Computed values

O monovacancy with additional H and F near the interface of amorphous InGaZnO4 capped with amorphous SiO2 (model 2), at a depth of 0.5 Å in amorphous InGaZnO4 from interface 1
functional: HSE
remark: one site in one model; includes a wider rearrangement of the stack; a lower structure may be missing; not checked against measurements
passivation reaction energy (negative if exothermic) exchanging atoms with H2 molecules and F2 molecules (Fermi level at mid-gap of amorphous InGaZnO4): -5.39 eV
passivation reaction energy (negative if exothermic) from HF (Fermi level at mid-gap of amorphous InGaZnO4): -2.48 eV

an O vacancy with added H and F near the interface of amorphous Al2O3 on amorphous InGaZnO4, 0.7 Å into the amorphous InGaZnO4 from interface 2
functional: HSE
remark: one site in one model; a lower structure may be missing; an unsure charge correction; not checked against measurements
passivation reaction energy (negative if exothermic) exchanging atoms with H2 molecules and F2 molecules (Fermi level at mid-gap of amorphous InGaZnO4): -5.82 eV
passivation reaction energy (negative if exothermic) from HF (Fermi level at mid-gap of amorphous InGaZnO4): -2.91 eV

an O vacancy with added H and F near the interface of amorphous Al2O3 on bixbyite In2O3(001), 0.0 Å into the bixbyite In2O3 from interface 1
functional: HSE
remark: one site in one model; not checked against measurements
passivation reaction energy (negative if exothermic) exchanging atoms with H2 molecules and F2 molecules (Fermi level at mid-gap of bixbyite In2O3): -6.10 eV
passivation reaction energy (negative if exothermic) from HF (Fermi level at mid-gap of bixbyite In2O3): -3.20 eV

an O vacancy with added H and F near the interface of amorphous HfO2 on amorphous In2O3, 0.0 Å into the amorphous HfO2 from interface 1
functional: HISS
remark: one site in one model; a lower structure may be missing; not checked against measurements
passivation reaction energy (negative if exothermic) exchanging atoms with H2 molecules and F2 molecules (Fermi level at mid-gap of amorphous In2O3): -6.01 eV
passivation reaction energy (negative if exothermic) from HF (Fermi level at mid-gap of amorphous In2O3): -2.97 eV